Simulation summary

When HfO₅SeZr (Pm) (-0.5% [010] uniaxial strain) is calculated with r²SCAN50, the calculated band gap Eg is 4.51 eV.